DFT results

[r²SCAN+rVV10] C₂₀H₁₆N₄O₁₆Yb₂ (P-1, #2): mean Bader charge (N) = -1.31 e, mean Bader charge (H) = 0.42 e, mean Bader charge (Yb) = 2.27 e, mean Bader charge (C) = 0.72 e, mean Bader charge (O) = -1.28 e